Computed values

At the r²SCAN-D4//ωB97X-D3(BJ) level, dissociative electron capture by gaseous IrCl3(NH2) to form the IrCl3⁻ anion and neutral NH2 (remark: not checked against measurements; a ground state's spin is unsure) shows a thermochemical threshold energy at 0 K of -0.43 eV.
According to B2GP-PLYP-D3(BJ)//ωB97X-D3(BJ), the gas-phase dissociative electron attachment e⁻ + RuClBr3 → RuClBr2⁻ + Br (remark: not checked against measurements) has a thermochemical threshold energy at 0 K of -1.30 eV.
According to B2GP-PLYP-D3(BJ)//ωB97X-D3(BJ), the gas-phase dissociative ionization e⁻ + Pd(allyl)F → Pd(allyl)⁺ + F + 2 e⁻ (remark: not checked against measurements) has a thermochemical threshold energy at 0 K of 10.74 eV.
At the CCSD(T)//ωB97X-D3(BJ) level, the gas-phase dissociative ionization e⁻ + GeH3(CF3) → GeH2(CF3)⁺ + H + 2 e⁻ (remark: not checked against measurements) shows a thermochemical threshold energy at 0 K of 12.10 eV.
According to PBE0-D3(BJ)//ωB97X-D3(BJ), the gas-phase dissociative ionization e⁻ + GeH2(vinyl) → GeH2⁺ (as loosely held pieces) + C2H3 + 2 e⁻ (remark: not checked against measurements) has a thermochemical threshold energy at 0 K of 11.43 eV.
At the ωB97M-V//ωB97X-D3(BJ) level, the gas-phase dissociative electron attachment e⁻ + AlH(NH2) → AlH + NH2⁻ (remark: not checked against measurements) shows a thermochemical threshold energy at 0 K of 2.25 eV.
At the PBE0-D3(BJ)//ωB97X-D3(BJ) level, dissociative electron ionisation of an isolated SnF$_2$(NH$_2$) molecule giving neutral SnF(NH$_2$), F⁺ and 2 outgoing electrons (remark: not checked against measurements) shows a thermochemical threshold energy at 0 K of 20.36 eV.
According to B2GP-PLYP-D3(BJ)//ωB97X-D3(BJ), the gas-phase dissociative electron attachment e⁻ + SiH3(OH) → SiH3⁻ + OH (remark: not checked against measurements) has a thermochemical threshold energy at 0 K of 3.96 eV.